| compound | symmetry | functional | result |
|---|---|---|---|
| LaYCu2Ge2 | P-3m1 | r2SCAN meta-GGA | interband part of Im ε(ω) at a photon energy of 0.5 eV 12; interband part of Im ε(ω) at a photon energy of 0.75 eV 17; interband part of Im ε(ω) at a photon energy of 1 eV 30; interband part of Im ε(ω) at a photon energy of 1.25 eV 29; interband part of Im ε(ω) at a photon energy of 1.5 eV 26; interband part of Im ε(ω) at a photon energy of 2 eV 15 |
| Y3Cu8Zn | R3m | r2SCAN meta-GGA | interband part of Im ε(ω) at a photon energy of 3 eV 12; interband part of Im ε(ω) at a photon energy of 5 eV 6.8 |
| BaPd6In12 | R-3m | r2SCAN meta-GGA | interband part of Im ε(ω) at a photon energy of 3 eV 8.8; interband part of Im ε(ω) at a photon energy of 5 eV 5.0 |
| MgZnGa2 | P4/mmm | r2SCAN meta-GGA | interband part of Im ε(ω) at a photon energy of 0.5 eV 37; interband part of Im ε(ω) at a photon energy of 0.75 eV 45; interband part of Im ε(ω) at a photon energy of 1 eV 37; interband part of Im ε(ω) at a photon energy of 1.25 eV 49; interband part of Im ε(ω) at a photon energy of 1.5 eV 40; interband part of Im ε(ω) at a photon energy of 2 eV 24 |
| Ce3Ru4Al12 | P63/mmc | r2SCAN meta-GGA | interband part of Im ε(ω) at a photon energy of 3 eV 14; interband part of Im ε(ω) at a photon energy of 5 eV 11 |
| La2Pd4GaSi3 | P-4m2 | r2SCAN meta-GGA | interband part of Im ε(ω) at a photon energy of 0.5 eV 90; interband part of Im ε(ω) at a photon energy of 0.75 eV 47; interband part of Im ε(ω) at a photon energy of 1 eV 27; interband part of Im ε(ω) at a photon energy of 1.25 eV 20; interband part of Im ε(ω) at a photon energy of 1.5 eV 16; interband part of Im ε(ω) at a photon energy of 2 eV 12 |
| BaCa3Pt | Pm-3m | r2SCAN meta-GGA | interband part of Im ε(ω) at a photon energy of 3 eV 4.9; interband part of Im ε(ω) at a photon energy of 5 eV 3.1 |
| L12 TmTl3 | - | r2SCAN meta-GGA | interband part of Im ε(ω) at a photon energy of 0.5 eV 144; interband part of Im ε(ω) at a photon energy of 0.75 eV 55; interband part of Im ε(ω) at a photon energy of 1 eV 43; interband part of Im ε(ω) at a photon energy of 1.25 eV 35; interband part of Im ε(ω) at a photon energy of 1.5 eV 25; interband part of Im ε(ω) at a photon energy of 2 eV 15 |
| Sc4Ag3Au | P4/mmm | r2SCAN meta-GGA | interband part of Im ε(ω) at a photon energy of 3 eV 7.9; interband part of Im ε(ω) at a photon energy of 5 eV 6.5 |
| BaSr3Al8 | R3m | r2SCAN meta-GGA | interband part of Im ε(ω) at a photon energy of 3 eV 11; interband part of Im ε(ω) at a photon energy of 5 eV 4.8 |
| Ti2TcRu | Fm-3m | r2SCAN meta-GGA | interband part of Im ε(ω) at a photon energy of 3 eV 32; interband part of Im ε(ω) at a photon energy of 5 eV 15 |
| FePd4Au3 | P4/mmm | r2SCAN meta-GGA | interband part of Im ε(ω) at a photon energy of 0.5 eV 38; interband part of Im ε(ω) at a photon energy of 0.75 eV 51; interband part of Im ε(ω) at a photon energy of 1 eV 56; interband part of Im ε(ω) at a photon energy of 1.25 eV 46; interband part of Im ε(ω) at a photon energy of 1.5 eV 32; interband part of Im ε(ω) at a photon energy of 2 eV 21 |
| Ta2AlB6 | P6/mmm | r2SCAN meta-GGA | interband part of Im ε(ω) at a photon energy of 3 eV 16; interband part of Im ε(ω) at a photon energy of 5 eV 8.4 |
| LaAuGe3 | I4mm | r2SCAN meta-GGA | interband part of Im ε(ω) at a photon energy of 0.5 eV 38; interband part of Im ε(ω) at a photon energy of 0.75 eV 44; interband part of Im ε(ω) at a photon energy of 1 eV 35; interband part of Im ε(ω) at a photon energy of 1.25 eV 30; interband part of Im ε(ω) at a photon energy of 1.5 eV 36; interband part of Im ε(ω) at a photon energy of 2 eV 33 |
| BaAg12 | I4/mmm | r2SCAN meta-GGA | interband part of Im ε(ω) at a photon energy of 3 eV 2.2; interband part of Im ε(ω) at a photon energy of 5 eV 5.0 |
| YRhSn | P-62m | r2SCAN meta-GGA | interband part of Im ε(ω) at a photon energy of 3 eV 15; interband part of Im ε(ω) at a photon energy of 5 eV 9.2 |